{"formula": "CsAg2RhCl6", "sg": "R-3", "xc": "vdW-DF3-opt2", "mean atomic volume [Å^3/atom]": 29.4}